| crystal | symmetry | functional | calculated bandgap energy [eV] |
|---|---|---|---|
| Rb2Zr(BO3)2 | #166 | r²SCAN | 4.1 |